Calculated properties

Ba3C12Ga2 (P-6m2)
functional: r2SCAN+rVV10
heat of formation: -0.3 eV per atom